Simulation summary

[HSE06] lautite (CuAsS) (Pnma), Sn incorporated on the As sublattice, 1 in 16: N(E) within ~0.4 eV of EF = 0.111 states/eV per atom
[HSE06] tetragonal Mg₅AgZn₂ (I4/mcm), Cd incorporated on the Zn sublattice, 12.5% Cd: N(E) within ~0.4 eV of EF = 0.289 states/eV per atom
[HSE06] η-Fe₅Si₃, W incorporated on the Fe sublattice (15-fold site), 1 in 20: N(E) within ~0.4 eV of EF = 0.237 states/eV per atom, spin polarisation in the vicinity of the Fermi level = -29.24 %, total magnetization of the cell = 39.57 μB, largest atomic spin magnetic moment = 2.599 μB
[rVV10] monoclinic Zr₂WTiTe₈ (C2/m): N(E) within ~0.4 eV of EF = 0.597 states/eV per atom
[HSE06] orthorhombic Au₈Ag₃Ga₂ (Cmmm), neutral Au self-interstitial, 26-atom cell: N(E) within ~0.4 eV of EF = 0.262 states/eV per atom
[HSE06] tetragonal La₄SbTe₇ (P4̄m2), neutral Te monovacancy (site 5 of 5), 24-atom cell: N(E) within ~0.4 eV of EF = 0.256 states/eV per atom
[HISS] VPdNi4 (F-43m): N(E) within ~0.4 eV of EF = 0.534 states/eV per atom
[HSE06] La8P4S3 (C2/m): N(E) within ~0.4 eV of EF = 0.417 states/eV per atom
[vdW-DF-cx] monoclinic W₃O₈ (P2/c): N(E) within ~0.4 eV of EF = 0.419 states/eV per atom
[LDA (VWN)] tetragonal AuAg₂Sn (P4/mmm), In incorporated on the Ag sublattice, 1 in 16: N(E) within ~0.4 eV of EF = 0.323 states/eV per atom
[HSE06] triclinic FeRh₂Se₄ (P1̄), Cu incorporated on the Fe sublattice, 1 in 4 (remark: doubtful: the cells may be in different spin or electronic states, so their differences needn't come from the stated change): N(E) within ~0.4 eV of EF = 0.200 states/eV per atom, spin polarisation in the vicinity of the Fermi level = -29.94 %, total magnetization of the cell = 0.638 μB, largest atomic spin magnetic moment = 3.266 μB
[PBEsol] Pb2TiNbO6 (Fm-3m), Al substituting for Pb, 1 in 8: N(E) within ~0.4 eV of EF = 0.204 states/eV per atom
[SG4] Hf3AlCN (P-3m1) (remark: doubtful: the average over energy may be far from the value at the Fermi level itself, and can even change the other way): N(E) within ~0.4 eV of EF = 0.345 states/eV per atom
[PBEsol] trigonal Hf₅ZrC₄N₂ (P3m1), neutral C monovacancy (site 3 of 4), 48-atom cell: N(E) within ~0.4 eV of EF = 0.216 states/eV per atom
[r2SCAN+rVV10] tetragonal K₂VFCl₄ (P4/mmm): N(E) within ~0.4 eV of EF = 0.327 states/eV per atom, spin polarisation in the vicinity of the Fermi level = 100 %, largest atomic spin magnetic moment = 1.625 μB
[WC] Y3IrCuNiAl3 (P-6): N(E) within ~0.4 eV of EF = 0.785 states/eV per atom
[PBEsol] Ru2FeAl (P4/mmm): N(E) within ~0.4 eV of EF = 0.711 states/eV per atom, spin polarisation in the vicinity of the Fermi level = -1.18 %, largest atomic spin magnetic moment = 2.514 μB
[HSE06] trigonal InAl₅P₄Sb₂ (P3m1), Ga incorporated on the Al sublattice (site 1 of 5), 1 in 15: N(E) within ~0.4 eV of EF = 0.052 states/eV per atom
[PBEsol] orthorhombic Y₃Co₃In (Cmcm): N(E) within ~0.4 eV of EF = 0.938 states/eV per atom, spin polarisation in the vicinity of the Fermi level = -7.64 %, largest atomic spin magnetic moment = 0.478 μB
[PBEsol] hexagonal LaIr₃Pt₂ (P6/mmm): N(E) within ~0.4 eV of EF = 0.827 states/eV per atom
[r2SCAN+rVV10] tetragonal CaIrFeGe₂ (I4̄m2), Ru incorporated on the Fe sublattice, 1 in 5: N(E) within ~0.4 eV of EF = 0.509 states/eV per atom, spin polarisation in the vicinity of the Fermi level = -12.54 %, total magnetization of the cell = 9.951 μB, largest atomic spin magnetic moment = 2.717 μB
[r2SCAN+rVV10] monoclinic MnPdPt₄ (C2/m) (remark: not the ground state): N(E) within ~0.4 eV of EF = 1.023 states/eV per atom, spin polarisation in the vicinity of the Fermi level = 13.76 %, largest atomic spin magnetic moment = 4.157 μB, E_mix (ref. MnPt₅ and MnPd₅, both C2/m) = 3.239 meV atom⁻¹
[PBEsol] rhombohedral Sc₂MoAl₃ (R3̄m), neutral Sc antisite on the Al site, 24-atom cell: N(E) within ~0.4 eV of EF = 0.827 states/eV per atom
[LDA] cubic OsSi (osmium monosilicide) (Pm3̄m), neutral Os monovacancy, 32-atom cell: N(E) within ~0.4 eV of EF = 0.267 states/eV per atom